{"compound": "Hf4 N3", "space_group": "C2/m", "method": "DFT (r2SCAN)", "unscreened plasma frequency [eV]": 3.82, "√⟨v_F²⟩ [×10⁵ m/s]": 4.44, "interconnect figure of merit ρλ [×10⁻¹⁶ Ω m²]": 15.9, "minimum plasma energy ħω_p [eV]": 3.44, "maximum plasma energy ħω_p [eV]": 4.29, "ρλ product along the best axis [×10⁻¹⁶ Ω m²]": 12.4}
{"compound": "Al3 Ga8 La3", "space_group": "Immm", "method": "DFT (r2SCAN)", "R(450 nm) [%]": 63, "R(550 nm) [%]": 63, "R(633 nm) [%]": 66, "R(650 nm) [%]": 66}
{"compound": "Ag8In", "space_group": "I4/mmm", "method": "DFT (r2SCAN)", "electric field gradient V_zz at In [×10²¹ V/m²]": 1.58, "EFG asymmetry parameter η at the In site": 0.00, "modulus of the indium nuclear quadrupole coupling e²Qq/h [MHz]": 29.5, "highest In NQR frequency [MHz]": 4.91}
{"compound": "Fe2 O7 V2", "space_group": "C2/m", "method": "r2SCAN+U", "elastic stiffness constant C46 [GPa]": 3.4}
{"compound": "Co2 F6 Ni1", "space_group": "P42/mnm", "method": "r2SCAN+U", "cell volume per atom [Å³/atom]": 11.5}
{"compound": "cuprous sulfide", "space_group": "R-3m", "method": "DFT (r2SCAN)", "Bader partial charge averaged over Cu sites [e]": 0.36, "Bader partial charge averaged over S sites [e]": -0.72}
{"compound": "La2 Pt1 Te1", "space_group": "R-3m", "method": "r2SCAN+rVV10", "cell volume per atom [Å³/atom]": 30.8}
{"compound": "Ag3 Mg4 Mo6 O24", "space_group": "P-1", "method": "DFT (r2SCAN)", "ΔH_f [eV atom⁻¹]": -2.10}